Task: estimate the PBEsol result for Cu1 H2 O5 Se1 in P1̄.
Answer: largest on-site spin moment 0.649 μB

Q: What does revTPSS give for O7 Si2 V1 Zr1 in C2?
A: The largest on-site spin moment is 2.569 μB.

Q: What does r²SCAN give for the (10-10) surface of Cs2SrMnBr6 in P-3m1 (6.7 Å film)?
A: The largest on-site spin moment is 4.618 μB.

Task: estimate the HSE06 result for neutral Fe_Ni (site 1 of 2) in Fe1 Ni6 Pd1 in P6̄m2 (cell size N_atoms = 24).
Answer: largest on-site spin moment 3.488 μB

Q: What does PBEsol give for Gd1 K1 S2 in R3̄m?
A: The largest on-site spin moment is 6.927 μB.

Task: estimate the HSEsol result for neutral Inᵢ in In7 Ir3 in Im3̄m (cell size N_atoms = 40).
Answer: largest on-site spin moment 0.056 μB

Task: estimate the r²SCAN result for Cd1 F6 Mn1 Tl2 in Fm3̄m.
Answer: largest on-site spin moment 4.580 μB

Task: estimate the HSEsol result for Bi1 Te1 U1 in P4/nmm.
Answer: largest on-site spin moment 2.705 μB

Task: estimate the HSE06 result for the (110) surface plane of Co4 Sc5 Sn1 in P4/mmm (8.7 Å thick film) (remark: doubtful).
Answer: largest on-site spin moment 1.596 μB

Q: What does TM give for Cr1 O4 Sc1 Zn1 in Imma?
A: The largest on-site spin moment is 2.722 μB.

Q: What does r²SCAN+rVV10 give for In_Ti in Ba2 O6 Ti1 Zr1 in Fm3̄m (sublattice concentration 1/4)?
A: The largest on-site spin moment is 0.073 μB.

Q: What does HLE16 give for F6 Ga1 Ru1 in R3̄?
A: The largest on-site spin moment is 0.950 μB.

Q: What does r²SCAN give for O_N in pyrite-type GeN₂ (sublattice concentration 1/16) (remark: doubtful)?
A: The largest on-site spin moment is 0.556 μB.

Task: estimate the HSE12s result for Mo_V (site 1 of 2) in tavorite LiPVO₄F (dopant: Mo, 25%) (remark: doubtful: differences from other cells or methods may come from unequal k-meshes, smearings or other settings).
Answer: largest on-site spin moment 1.994 μB

Q: What does optPBE-vdW give for the (112̄0) surface plane of Cs2 Fe1 H6 Na1 in P3̄m1 (12.3 Å thick film)?
A: The largest on-site spin moment is 1.189 μB.

Task: estimate the HSEsol result for a (001) film of Co2Ni (about 10 Å thick ({100} on the underlying cubic axes), with Ru for the outermost Co).
Answer: largest on-site spin moment 2.209 μB